Crystal; Space group; Method; Result
monoclinic Tl3Ce2NdS6; C2/m; r2SCAN+rVV10; site moments without the 4f moments of Nd (Ce) 0.99 μB
monoclinic Na2CeNdSe4; P2/m; r2SCAN+rVV10; site moments without the 4f moments of Nd (Ce) 1.01 μB
orthorhombic NdGdS3; Cmcm; DFT-r2SCAN; site moments without the 4f moments of Nd (Gd) 6.95 μB